Calculated properties

HSE gives an O vacancy near the interface of Al2O3 on Al0.25Ga0.75N(0001) (3.2 Å into the amorphous Al2O3 from interface 2, the N face, (000-1), of Al0.25Ga0.75N against Al2O3, at a site bonded to 3 Al, Fermi level at the VBM of Al0.25Ga0.75N, against O2 molecules) (remark: one site in one model; includes a wider rearrangement of the stack; not converged with the cell's size; a lower structure may be missing; not checked against measurements) a formation energy (charge +2) of 0.21 eV.